1. hexagonal MnNiP (space group P-62m), C at the P position (C(P)) (next to 6 Mn and 3 Ni), 1 in every 9 substituted: r²SCAN+rVV10 (remark: doubtful: it includes the strain energy of another functional's geometry) substitution energy 2.76 eV
2. Cu3Au-type PdAu3(111) surface, 9.5 Å thick film: vdW-DF2 (remark: doubtful: the reference from which the result counts may be unsound) surface energy 0.89 J/m2
3. trigonal SnGe3(11-20) surface (space group P3m1), 4.2-Å-thick slab passivated with hydrogen: GGA-PBEsol distance between the film's outermost nuclei other than H 2.144 Å, shortest distance between two atoms other than H 2.425 Å
4. hexagonal InTe (space group P6_3/mmc), 2D slab, 1 ML: PBE+D3 electron affinity 3.86 eV